Calculated properties

Compound; Space group; Method; Sc–Cl nearest-neighbor distance [Å]; K–Cl nearest-neighbor distance [Å]; In–Cl nearest-neighbor distance [Å]
KScIn2Cl6; R-3; r2SCAN+rVV10; 2.48; 3.06; 3.07